{"formula": "monoclinic Ga1 P1 Si1 Sr2", "sg": "P21/m, No. 11", "case": "substitutional Sn on the Ga site", "xc": "r2SCAN+rVV10 with HSE06 band edges", "remark": "further charges may be stable", "transition level above valence band (+1/0) [eV]": 0.28, "transition level below conduction band (+1/0) [eV]": 0.16}